DFT results

Compound & Symmetry & Theory & Mean linear thermal expansion at 300 K in the full quasi-harmonic approximation by r2SCAN [10⁻⁶/K] & Share of the positive part of the expansion at 300 K that modes with a negative Grüneisen parameter cancel, by r2SCAN [%] \\
\hline
Nd3Gd(BO3)4 & P1, triclinic & DFT-r2SCAN & 7.0 & 8 \\